[HSE06 on r²SCAN geometries] tantalum carbide (Ta2C) (P-3m1), vacancy-mediated Ru diffusion, on the Ta sublattice, in a pair with one Ta vacancy (remark: not checked against measurements; a structure wasn't relaxed in its final electronic state; a hybrid on so coarse a k-mesh is unreliable in a metal; activation energies built on it missed their lab check): migration barrier (within the (001) plane) = 3.51 eV, top of the highest hop in which the guest moves (above the lowest guest-vacancy pair) = 3.51 eV
[transition-state theory on optB88-vdW//r²SCAN+rVV10] amorphous Al2O3 with 7.2 OH/nm², reaction [C2H3O2]* + AlMe2(OiPr) → Me* + [C2H3O2]AlMe(OiPr)* (AlMe2(OiPr) = isopropoxodimethylaluminium) at a full inhibitor layer of acetic acid (bound by AcOH + OH* → C2H3O2* + H2O; 5.4 per nm²), 10 Pa gas pressure, 1.11 nm² cell (remark: not checked against measurements; one patch of a glass that a learned potential made; the product can fall back, so it assumes a further step that takes 1 s; the reference layer relaxed to a lower form; the slab has a lower form; with estimated vibrations): log10 of the net rate per site in s⁻¹, ignoring competing reactions (150 °C) = -21.7, log10 of the net rate per site in s⁻¹, ignoring competing reactions (250 °C) = -21.1, log10 of the net rate per site in s⁻¹, ignoring competing reactions (350 °C) = -20.7
[DFT (PBEsol)] titanium nitride (TiN) (Fm-3m), step running along the [010] direction on the (100) facet, obtained from the unreconstructed stepped (301) surface with single-layer steps and 6.3 Å terraces: lowering of the step energy by relaxation (per period) = 440 meV, number of missing neighbours per period (within 2.53 Å, beyond the terraces') = 2, step period = 4.21 Å, step height = 2.11 Å
[transition-state theory on HSE06-D3(BJ)//r²SCAN+rVV10] otherwise Cl-terminated Si(001)-(2×1), reaction AsH2C(CH3)3(g) → AsHC(CH3)3* + H* (dissociative adsorption) at the two atoms of one dimer (bare Si and bare Si), cell area 2.36 nm² (remark: r2SCAN+rVV10 missed its lab check on barriers): log10 of the rate constant of crossing the barrier in s⁻¹ (from the adsorbed state, 400 °C) = 7.4, log10 of the rate constant of crossing the barrier in s⁻¹ (from the adsorbed state, 600 °C) = 8.7, log10 of the rate constant of crossing the barrier in s⁻¹ (from the adsorbed state, 800 °C) = 9.5, log10 of the rate constant of crossing the barrier in s⁻¹ (from the adsorbed state, 1000 °C) = 10.1
[PBEsol on HSE06 geometries] wurtzite ZnO (P63mc), Cu on Zn's site next to a vacancy of Zn, charge +1, spin 2, about C1 symmetry, nucleus: O with 3 Zn at 2.00 to 2.02 Å, 3.87 Å from the atom with the most spin (remark: the ground state is unsure; sensitive to the k-mesh): isotropic ¹⁷O hyperfine coupling a = -4.37 MHz, axial ¹⁷O hyperfine coupling b (A∥ = a + 2b) = -14.0 MHz, quadrupole coupling eQVzz/h of ¹⁷O = -2.75 MHz, net spin on the atom (in its Voronoi cell) = 0.416 electrons
[DFT (PBEsol)] Ir (Fm-3m), Sb solute substituting for Ir at the 60° dislocation with Burgers vector 1/2⟨110⟩, 1/2⟨110⟩(111) slip system, dislocation line along ⟨110⟩, one defect every 8.1 Å along the dislocation: distance from Sb to its nearest atom (in the bulk) = 2.72 Å, Löwdin charge of Sb (in the bulk) = 0.18 e
[r²SCAN+rVV10] tetragonal (P42/nmc) ZrO2 with Al on 6.25% of the cation sites and Ta on 6.25% of the cation sites, clamped to the polar phase's (001) plane at -2% biaxial strain, in its own lowest orientation, one quasi-random Zr28Al2Ta2O64 cell (remark: the tetragonal cell is distorted, and is tetragonal only on average): mean Born effective charge of Al = 3.26 e, mean Born effective charge of Zr = 5.41 e, mean Born effective charge of Ta = 6.34 e, mean Born effective charge of O = -2.67 e
[r2SCAN meta-GGA] InGaZnO4 with an amorphous structure, O atom (bonded to 2 In, 1 Ga and 1 Zn at 1.96 to 2.23 Å), defect-free quenched configuration #2 (remark: such values missed their lab check; a learned potential made the glass): quadrupole coupling C_Q of ¹⁷O = 2.19 MHz, field-gradient asymmetry η = 0.54
[r2SCAN meta-GGA] ScHCl (R-3m), r2SCAN structure (remark: without dispersion, so weakly bound layers or chains may lie too far apart): mean Fermi velocity = 2.55 ×10⁵ m/s
[RPBE//rev-vdW-DF2] cyclo[CH2CH2CH2CH2CH2]* → cyclo[CH2CH2CH2CH2CH]* + H* on Cu(111) (remark: not checked against measurements): reaction energy (each species adsorbed separately) = 1.33 eV
[HSE06 hybrid DFT] Si(001) channel with Al-doped HfO2/SiO2 as gate dielectric, Si atom (bonded to 1 O at 1.65 Å and 2 Si at 2.34 Å; 0.0 Å from the defect's centre; 0.5 Å into the Si from the Si/SiO2 interface at the channel's lower face) at a Si dangling bond (backed by two Si and one O) (charge 0; spin moment 1 μB; 0.5 Å into the Si from the Si/SiO2 interface at the channel's lower face) in a stack (remark: one small model of the interface): intrinsic-atomic-orbital (IAO) charge of Si (ground state) = 0.53 e
[HSE06 ΔSCF] monoclinic HfO2(001) on amorphous SiO2, Si atom (bonded to 1 H at 1.44 Å and 3 O at 1.61 to 1.64 Å; bonded to the added H; 1.5 Å into the amorphous SiO2 from the interface) at interstitial H (charge -1; 1.3 Å into the amorphous SiO2 from the interface) in a stack (remark: atoms' shifts narrowly missed their lab check; one small model of the interface; the frozen core made Si's shifts 12% too large in test molecules): core-level Si 2p binding-energy shift (relative to the mean line inside the amorphous SiO2 without the defect) = -1.89 eV
[DFT (PBEsol)] AuAl (P21/m), randomly placed Au vacancies, 6.0 per 100 lattice sites, or 12% of the Au sites (remark: the perfect host distorts too; a cell changed shape, which a film might not allow): typical distance from Au to the nearest Au = 2.89 Å, typical distance from Au to the nearest Al = 2.56 Å, typical distance from Al to the nearest Al = 2.90 Å
[BEEF-vdW on rescaled rev-vdW-DF2 geometries] one P atom filling a single Si vacancy in the top atomic layer of the Si-terminated (110) facet of Mo3Si (remark: the same calculation in rev-vdW-DF2 missed its lab check on pure metals): substitution energy (P taken from gaseous PH3 minus 3/2 H2, Si returned to solid Si) = -1.02 eV, segregation energy (from the like site 3.2 Å deep, negative if this site is favored) = -1.43 eV
[CCSD(T)//ωB97X-D3(BJ)] gas-phase dissociative ionization e⁻ + SiMe3(NC4H8) → SiMe2(NC4H8)⁺ + CH3 + 2 e⁻, ligand: pyrrolidino (remark: not checked against measurements): thermochemical threshold energy at 0 K = 9.17 eV
[HSE06 on r²SCAN geometries] titanium oxide (TiO2) (P4_2/mnm), cleavage fracture on (100) planes, rutile phase, oxygen termination on both faces, cut through a 0.50 Å interlayer gap (remark: not checked against measurements): relaxed work of separation (both faces together, in the 1×1 cell) = 1.533 J/m²